DFT results

We ran DFT-r2SCAN on interstitial Li in amorphous W50Si20N30 (optimized from starting points in the largest free-volume pockets, avg. over sites) (remark: a learned potential made the glass) and found that its q_Bader(Li) at the lowest-barrier saddle point is 0.83 e, its Bader volume of Li at the transition state of the easiest hop is 2.6 Å^3, its atomic magnetic moment of Li at the saddle of the minimum-barrier hop is 0 μB and its distance between Li and the closest neighboring atom at the saddle point of the lowest-barrier jump is 1.90 Å. We ran rev-vdW-DF2//r2SCAN+rVV10 on Mo(CO)6 adsorbed at a hydroxylated β-Ga2O3(010) surface with 5.8 singly coordinated and 5.8 bridging OH per nm² (0.73 intact molecules per nm²) (remark: not checked against measurements) and found that its electronic adsorption energy ΔE_ads, exothermic negative is -0.52 eV. We ran DFT-r2SCAN on Tl-doped 4H-SiC (P6₃mc, 1.56% of Si sites substituted, 7.6×10²⁰ cm⁻³) (neutral dopants repeated periodically, hexagonal (h) site with 4 C neighbors, r2SCAN lattice constants of the undoped host, site symmetry 3m) (remark: not checked against measurements; another form is close in energy, and other methods may prefer it) and found that its average Tl nearest-neighbor distance is 2.168 Å, its shortest bond length around Tl is 2.149 Å, its d_max(Tl–NN) is 2.175 Å, its deviation of the thallium position from the ideal site is 0.02 Å, its spin magnetic moment per dopant atom is 0.84 μB and its mean NN distance d_NN of the replaced atom (undoped host) is 1.888 Å. We ran r2SCAN molecular dynamics on one impact of a neutral 50 eV Ne atom on fluorinated (-111) facet of m-HfO2 carrying 18.3 F per nm² (incidence: normal, impact parameters: 1.14 Å (F, 1.0 Å above origin) and 1.30 Å (Hf, 0.5 Å below origin), slab temperature: 0 K, depth origin: topmost host atom, positive downward) (remark: one trajectory, not a mean) and found that its kinetic energy (KE) of the bombarding particle after 0.6 fs is 50.00 eV, its kinetic energy (KE) of the bombarding particle after 3.6 fs is 49.81 eV, its kinetic energy (KE) of the bombarding particle after 6.6 fs is 47.92 eV, its kinetic energy (KE) of the bombarding particle after 9.7 fs is 40.47 eV, its kinetic energy (KE) of the bombarding particle after 13.1 fs is 37.70 eV and its kinetic energy (KE) of the bombarding particle after 16.5 fs is 33.66 eV. We ran ωB97M-V/C-PCM//B3LYP-D4 on the aqueous oxidation of the Ge-Si bond of Ge(SiH3)(OH)F-SiH3 (a cluster model of SiGe) by peracetic acid (3 further explicit waters, etchant at 1 mol/L, multistep oxidation) (remark: this method missed its lab check; the change with temperature is unreliable; ωB97M-V's barriers for Ge and SiGe are far above those from measured etch rates) and found that its log10 of the pseudo-first-order Eyring rate constant per bond in s⁻¹ at 80 °C and 1 mol/L etchant is -0.4. When an O atom (bonded to 4 Zn at 1.93 to 2.20 Å) in amorphous In-Zn oxide (In:Zn = 1:5) (defect-free, quenched sample 3) is calculated with LAK on r2SCAN geometries (remark: such values missed their lab check; a learned potential made the glass), the C_Q (e²qQ/h) of ¹⁷O is 3.89 MHz. When a B-on-N antisite defect (B_N) in c-BN (charge 0, spin 1, about Cs symmetry, nucleus: B with 4 N at 1.56 to 1.57 Å, 3.97 Å from the atom with the most spin, mean of 4 alike) is calculated with r2SCAN on HSE06 geometries (remark: the ground state is unsure; in a test radical the isotropic part was over 25% off the all-electron value), the isotropic ¹¹B hyperfine coupling constant is 5.11 MHz and the ¹¹B anisotropic hyperfine constant b (A∥ = a + 2b) is 1.13 MHz. When the reaction 1/2 [CoCl2]2(g) + 5/6 Si3H8(g) → CoSi2(s) + 1/2 SiCl4(g) + 10/3 H2(g) is calculated with rev-vdW-DF2 (remark: this method missed its lab check, putting depositions too far uphill), the reaction energy (electronic) is -4.23 eV, the free energy change of the reaction at 200 °C, 1 bar of each gas is -5.20 eV, the free energy change of the reaction at 300 °C, 1 bar of each gas is -5.38 eV and the free energy change of the reaction at 400 °C, 1 bar of each gas is -5.55 eV. When a freestanding 0.73-nm-thick (100)-oriented thin film of AlPt in P213, No. 198 (thickness: 6 atomic layers, both terminations: Al/Pt, cut 0.92 Å above the next Al/Pt layer, top-face adsorbate: F (ordered, 4.2 atoms/nm²), T: 300 K, current: in-plane <100> axis of lower conductance) is calculated with DFT-r2SCAN (remark: not checked against measurements), the ballistic-limit G/W is 3.46 G₀/nm, the area-normalized ballistic conductance is 0.366 ×10¹⁵ S/m², the ballistic conductance per unit area normalised by its bulk value is 1.81, the σ/σ_bulk (same constant τ) is 1.60 and the ballistic conductance normalized to the clean-film value in the same crystallographic direction is 0.788. We ran rev-vdW-DF2 on the band of the Ge-P stretch of PH2 bonded to Ge (one mode per cell) at the reacting site after the step PH3(g) → PH2* + H* (at two bonded surface atoms (bare Ge and bare Ge)) on H-terminated Si(110) (apart from the reaction site) (A_cell = 1.3 nm²) (remark: the product may have lower forms) and found that its harmonic frequency ω is 322 cm-1. When the W interstitial (W_i) in zinc blende GeSi in F-43m, No. 216 (an ordered alloy, charge +1, spin 1/2, about C3v symmetry, nucleus: Ge with 4 Si at 2.40 Å, 4.92 Å from the atom with the most spin) is calculated with DD-PBE0 on HSE06 geometries (remark: sensitive to the k-mesh; the isotropic part lacks core polarization), the ⁷³Ge isotropic HF parameter a is -17.9 MHz and the uniaxial part (A∥ − A_iso)/2 of the Ge-73 hyperfine tensor is -3.72 MHz. When vacancy-mediated migration of Fe in MoP in P-6m2, No. 187 (at a P lattice site with a paired P vacancy, rich limits bounded by the pure elements or by spontaneously forming vacancies, no competing compounds included) is calculated with PBEsol on r2SCAN geometries (remark: the same calculation in r2SCAN missed its lab check; an upper bound; diffusion in real samples may be far faster), the activation energy of diffusion with equilibrium vacancies, Mo-rich is 3.50 eV and the activation energy of diffusion with equilibrium vacancies, P-rich is 5.02 eV. We ran harmonic transition-state theory on r2SCAN+rVV10//rev-vdW-DF2 on CH3CCCCH2* → CH3CC* + CH2C* on the Al/Rh-terminated RhAl(110) surface with 15.8 preadsorbed Al atoms/nm² (lateral cell area: 1.01 nm²) (remark: the same calculation in rev-vdW-DF2 missed its lab check on clean surfaces' barriers; the surface itself rearranges; only an estimate, as no saddle converged) and found that its log10 k_f(200 °C) in s⁻¹ is 4.2, its log10 k_f(300 °C) in s⁻¹ is 5.7, its log10 k_f(400 °C) in s⁻¹ is 6.8 and its log₁₀(k_−1/s⁻¹), reverse step, per site with θ = 1 for each reacting adsorbate, T = 300 °C is 4.5. We ran r2SCAN ΔSCF on r2SCAN+rVV10 geometries on a C atom (bonded to 2 H, N and C) of intact adsorbed (3-aminopropyl)triethoxysilane on Mo(110) (clean surface) (surface coverage 0.65 nm⁻²) (remark: its lab check passed, but had no case like this) and found that its C 1s BE (vs. E_F, one-point calibration to experiment) is 286.27 eV. We ran RPBE//r2SCAN+rVV10 on the reaction O-H* + Hf(NEtMe)4 → O-Hf(NEtMe)3* + HNEtMe (first ligand exchange) on α-Al2O3(0001) after chlorination, bearing 5.1 terminal Cl and 5.1 bridging OH per nm² (lateral cell area of 1.37 nm²) (remark: r2SCAN+rVV10 missed its lab check on barriers; other bonds change too; the path ends above the lowest product, and the step's own rise may be far lower) and found that its overall activation energy, largest rise from any state to a later one, with desorption included is 3.43 eV. When Si2H6 adsorbed on Rh(111) precovered with 2.5 Me-amd per nm² (1.57 nm² cell, Me-amd: N,N'-dimethylacetamidinate) is calculated with RPBE//rev-vdW-DF2 (remark: the same calculation in rev-vdW-DF2 missed its lab check on clean surfaces; it may split as it lands), the adsorbate binding energy (negative = attractive) is 0.14 eV. We ran r2SCAN+rVV10 on polar orthorhombic (Pca21) HfO2 with Al on 6.25% of the cation sites and Nb on 6.25% of the cation sites (clamped to the polar phase's (001) plane at -2% biaxial strain, in its own lowest orientation, one quasi-random Hf28Al2Nb2O64 cell) and found that its Bader charge of Al (average) is 2.60 e, its Bader charge of Hf (average) is 2.73 e, its Bader charge of Nb (average) is 2.88 e and its Bader charge of O (average) is -1.36 e. We ran DFT-HSE06 on an O-vacancy defect close to the Al2O3 (amorphous)/ZnO(11-20) heterointerface (4.2 Å from interface 2 in a-Al2O3, coordinated by 3 Al) (remark: one site in one model; one charge is only metastable; not converged with the cell's size; a lower structure may be missing; this method missed its lab check; includes rebonding) and found that its configuration-coordinate difference ΔQ between the +2 and 0 charge states is 18.7 amu^½ Å. When an O atom (bonded to 2 Si at 1.61 to 1.62 Å with an angle of 156°; 3.1 Å from the defect's centre; 2.0 Å into the amorphous SiO2 from the interface at the C face (000-1) of 4H-SiC) at a C dangling bond (backed by three Si) with P in place of the C (charge 0; 0.3 Å into the 4H-SiC from the interface at the C face (000-1) of 4H-SiC) in a stack of SiO2 on the polar faces of 4H-SiC is calculated with PBEsol ΔSCF on HSE06 geometries (remark: atoms' shifts narrowly missed their lab check; one small model of the interface), the O 1s core-level shift (CLS) referenced to the same atom in the defect-free cell is -0.18 eV, the initial-state part of the defect-induced O 1s BE shift (same atom, with vs. without the defect) is -0.13 eV and the final-state (screening) contribution to the O 1s binding energy shift relative to the same atom in the defect-free structure is -0.05 eV. We ran LAK on r2SCAN geometries on a Ga atom (bonded to 4 O; 2.43 Å from the defect) at interstitial H (charge -1; as a hydroxyl; nearest metals Zn at 2.4 Å, Ga at 2.4 Å, Ga at 2.4 Å, Zn at 2.5 Å and Ga at 2.6 Å) in amorphous oxide of Ga and Zn in the atomic ratio 2:1 (remark: such values missed their lab check; a learned potential made the glass; metals trap two of the electrons; includes a lasting rearrangement of the glass) and found that its quadrupole interaction constant C_Q of the ⁷¹Ga nucleus is 12.4 MHz. We ran DFT-HSE06 on Sn-site Hg (Hg_Sn) in cassiterite (O2Sn) (lowest-energy configuration for each charge state) (remark: the supercell may bias an open shell's anisotropy; not checked against measurements) and found that its change in charged-state formation energy at E_F = VBM, q = -1, hydrostatic ΔV/V = -1.5% is 147 meV, its change in charged-state formation energy at E_F = VBM, q = -1, hydrostatic ΔV/V = +1.5% is -148 meV, its formation enthalpy change of the defect in charge state -1 with -2% equibiaxial strain in the (001) plane, Fermi energy at the valence-band edge is 130 meV, its ΔE_f (q = -1, E_F = E_VBM) at -1% strain under uniaxial stress along [100] is 16 meV and its ΔE_f (q = -1, E_F = E_VBM) at +1% strain under uniaxial stress along [100] is -16 meV. We ran DFT-r2SCAN on an H atom (of a hydroxyl; nearest O at 0.993 and 1.68 Å; its O has Ga at 1.92 Å (which has 4 O), Ga at 1.95 Å (5 O)) at interstitial H (charge +1; as a hydroxyl; nearest metals Ga at 2.3 Å, Ga at 2.4 Å, Ga at 2.7 Å, Ga at 2.9 Å and Ga at 3.0 Å) in amorphous oxide of Ga and Zn in the atomic ratio 5:1 (remark: such values missed their lab check, which had only other elements; a learned potential made the glass) and found that its quadrupolar coupling C_Q(²H) is 0.209 MHz and its quadrupole asymmetry parameter η is 0.11. We ran ωB97M-V//ωB97X-D3(BJ) on the removal of NiPr2 from gaseous PCl2(NiPr2) to leave PCl2 (remark: not checked against measurements) and found that its BDE(0 K) is 3.14 eV. We ran harmonic transition-state theory on optB88-vdW//rev-vdW-DF2 on the reaction Ir(CH2CHCHCH2)(Cp)* → Ir(cyclo[CCHCHCHCH])(CH2CHCHCH2)* + H* on Ir(211) precovered with 7.7 CO per nm² (lateral cell area: 1.82 nm²) (remark: the same calculation in rev-vdW-DF2 missed its lab check on clean surfaces' barriers; may be too fast, as any rise to the separated fragments isn't counted) and found that its log10 k_f(200 °C) in s⁻¹ is 2.2, its log10 k_f(300 °C) in s⁻¹ is 4.1, its log10 k_f(400 °C) in s⁻¹ is 5.4 and its log10(s_r) at 300 °C, with s_r the reactive sticking coefficient without blocking by the layer is 0.0. When an O atom (bonded to 3 In and 1 Zn; to 3 In without the defect; 2.49 Å from the defect) at an O vacancy with one H 2.7 Å away (charge -1; as H on metal; the missing O was bonded to 3 In; the metals nearest to the vacant site are Ga at 1.6 Å, In at 2.1 Å, In at 2.1 Å, In at 2.2 Å and In at 3.9 Å) in amorphous multicomponent oxide with In, Ga and Zn cations in a mole ratio of 10:1:1 is calculated with HSE06 on r2SCAN geometries (remark: such values missed their lab check; a learned potential made the glass; it may ionize in a larger cell; metals trap two of the electrons, and in HSE06 such forms are almost never as stable as charge +1; the sign means little, as η is near 1), the C_Q (e²qQ/h) of ¹⁷O is 2.24 MHz. When P on In's site next to S on P's site in zinc-blende InP in F-43m (charge +1, C3v symmetry, local vibrational mode: the 6th highest of 6 found about its light atoms, 2-fold degenerate, in a phonon gap) is calculated with DFT-r2SCAN (remark: further local modes may be missing), the fraction of the mode's kinetic energy on an In atom 2.52 Å from the defect's S (3rd largest fraction among 3 such atoms) is 0.04, the fraction of the mode's kinetic energy on a nearby In atom (larger contribution of 2 such atoms) is 0.04, the normalised kinetic energy distribution (KED) weight of the In atom contributing less to the mode out of 2 nearby is 0.04 and the 3rd largest fractional contribution to the kinetic energy of the mode among the 3 phosphorus atoms 2.27 Å from the defect's phosphorus atom is 0.03. We ran RPBE on r2SCAN geometries on In migration by the vacancy mechanism in ScAl in Pm-3m (on Al's site, paired with a vacancy of Al) (remark: not checked against measurements; an upper bound; activation energies built on it missed their lab check) and found that its barrier to long-range 3D migration is 2.38 eV and its energy of the highest solute–vacancy exchange transition state above the lowest-energy solute–vacancy pair is 2.22 eV. When C at the coincidence-site interface formed by joining Cu(111) to Mo(110) (one solute atom per 1.11 nm², with Mo strained 0.3% and -1.7% to fit a 10:8 surface-cell match at 5.3° rotation) is calculated with DFT-r2SCAN (remark: not checked against measurements; an idealized interface, with no sites tried inside the Mo), the segregation energy at the most stable site, relative to an interstitial site in bulk Cu (negative = favorable segregation) is -1.99 eV. When a C atom (in C8H23OSb2Si2; bonded to 3 H and Si; one of 6 alike) of the adsorbed product of the step O-Sb(OEt)2* + Sb(SiMe3)3 → O-Sb(OEt)(Sb(SiMe3)2)* + SiMe3(OEt) (earlier: Sb(OEt)3 binds at O-H and loses OEt as EtOH) on α-cristobalite SiO2(101) with 4.9 single silanols per nm² (coverage 0.61 per nm²) is calculated with r2SCAN+rVV10 (remark: the product may have lower forms), the interatomic distance between bonded C and H atoms is 1.09 Å, the interatomic distance between bonded C and Si atoms is 1.87 Å and the vertical distance above the highest heavy atom of the adsorbate-free surface is 4.1 Å. When CO2* → CO* + O* on a CoAl(110) slab (Al/Co-terminated) with a preadsorbed CO coverage of 6.6 nm⁻² (lateral cell area: 0.91 nm²) is calculated with harmonic transition-state theory on r2SCAN+rVV10//rev-vdW-DF2 (remark: the same calculation in rev-vdW-DF2 missed its lab check on clean surfaces' barriers; the layer rearranges into a higher form than its reference, and a lower one may exist; the slab's lower magnetic state isn't used), the log10 k_f(200 °C) in s⁻¹ is 10.8, the log10 k_f(300 °C) in s⁻¹ is 11.3 and the log10 k_f(400 °C) in s⁻¹ is 11.6. We ran HSE06 + one-dimensional multiphonon theory on N on C's site next to a vacancy of C in 4H-SiC in P63mc (on the hexagonal site of C and the quasi-cubic site of C, net spin 0 μB at charge +1 and 1 μB at charge 0, in a metastable form at charge +1) (remark: from an extrapolated curve; other routes probably dominate; such values missed their lab check badly, and real capture can be far faster) and found that its direct non-radiative multiphonon capture cross-section for electrons at 300 K, defect initially in charge state +1 is 5.5e-19 cm², its direct non-radiative multiphonon capture cross-section for electrons at 150 K, defect initially in charge state +1 is 4e-19 cm², its direct non-radiative multiphonon capture cross-section for electrons at 450 K, defect initially in charge state +1 is 1.1e-18 cm², its nonradiative electron capture coefficient at 300 K, direct multiphonon emission, for a center initially in charge state +1 is 1.1e-11 cm³/s and its activation energy of the electron capture cross-section near 300 K, charge state +1 is 0.03 eV. When aqueous F⁻-induced Si–Si bond cleavage of SiH2–SiH2 within the SiH2(SiH2)5 ring, a cluster model for a-Si (3 added explicit waters, c(etchant) = 1 mol/L, along the associative path) is calculated with LC-ωPBE-D3(BJ)/SMD//B3LYP-D4 (remark: this method missed its lab check), the Gibbs free energy barrier at 25 °C (largest rise from the reactants or any preceding minimum) is 116.0 kJ mol⁻¹ and the log10 of the pseudo-first-order Eyring rate constant per bond in s⁻¹ at 25 °C and 1 mol/L etchant is -7.5.